Simulation summary

AgAl5Cu in P-6m2, No. 187 / SevenNet-0 (machine-learned potential) / mean atomic volume: 16 Å³ per atom
ordered Hf0.25Zr0.75O2 in P-4m2, No. 115 / PBE0@PBE / theoretical Eg (direct): 6.865 eV